Computed values

| Formula | Symmetry | Theory | net magnetization [μB/atom] |
|---|---|---|---|
| CuNi₁₄Ta | P4/mmm | r2SCAN meta-GGA | 0.46 |